Simulation summary

According to r2SCAN+rVV10, the reaction AlH* + F* + SiH4(g) → AlH2* + SiH3F(g) at a top Al atom (originally bonded to 5 F) on α-phase AlF₃(11-20) (surface area of 1.39 nm² per cell) (remark: not checked against measurements) has a ligand-uptake reaction energy of 1.23 eV.
According to rev-vdW-DF2//r2SCAN+rVV10, the reaction Hf* + Cl* + HBr(g) → HfBr* + HCl(g) at a top Hf atom (originally bonded to 4 O and 3 Cl) on chlorinated monoclinic HfO₂(-111) surface at a Cl coverage of 9.2 nm⁻² (surface area of 1.31 nm² per cell) (remark: not checked against measurements; includes the strain of a crowded layer; may include a rearrangement of the surface) has a ligand-uptake reaction energy of -0.36 eV.